PW91 predicts that D03 Fe₃Ga [Fm3̄m] (remark: without LO-TO splitting) has a highest optical phonon frequency at Γ of 270 1/cm.
Measurements on unstrained PbSe (Fm-3m) find a zone-centre TO phonon of 44 cm⁻¹ (300 K). PET-MAD-S 1.6 (machine-learned potential) predicts that rock-salt lead selenide (+2% biaxial strain in the (001) plane) (remark: without LO-TO splitting) has a highest optical phonon frequency at Γ of 47 1/cm.